Simulation summary

Compound & Space group & Functional & Remark & Result \\
\hline
monoclinic ZrPt$_{2}$S$_{2}$Se$_{4}$ & No. 12 & r2SCAN+SOC & doubtful: it includes the strain energy of another functional's geometry & E$_{f}$ -0.83 eV atom⁻¹ \\
cubic BaCa$_{2}$Mg & No. 225 & PBEsol & doubtful: two programs disagree under PBEsol & electron-phonon coupling parameter 0.214 \\
monoclinic La$_{3}$Y$_{2}$LuSe$_{3}$S$_{3}$ & No. 8 & r2SCAN & - & mean Y–neighbor distance (6 nearest neighbors) 2.827 Å; mean Lu–neighbor distance (6 nearest neighbors) 2.774 Å \\
tetragonal Ti$_{2}$IrAg & No. 123 & HSE06 & - & c$_{13}$ 129.4 GPa; c$_{33}$ 319.8 GPa; c$_{44}$ 92.40 GPa; ν$_{VRH}$ 0.338; polycrystalline longitudinal elastic wave velocity v$_{l}$ 5.170 km s⁻¹; transverse acoustic velocity v$_{T}$ in polycrystalline form 2.560 km s⁻¹ \\
Mg3PtPd2 & P4/mmm & r2SCAN+SOC & - & E$_{f}$ -0.77 eV atom⁻¹ \\
stannite Ag$_{2}$CdGeSe$_{4}$ & No. 121 & HSE06 & - & computed bandgap 0.86 eV \\
Zr2IrCo3 & R-3m & PBEsol & - & electronic density of states near the Fermi level (within about 0.2 eV) 1.169 states/eV per atom; VRH shear modulus G 107.8 GPa; isotropic Young's modulus in the Voigt–Reuss–Hill (VRH) scheme 278.8 GPa; c$_{11}$ 371.1 GPa; c$_{12}$ 152.2 GPa; c$_{13}$ 149.5 GPa \\
Ta2IrAl3 & P63/mmc & r2SCAN+rVV10 & - & electronic density of states near the Fermi level (within about 0.4 eV) 0.483 states/eV per atom \\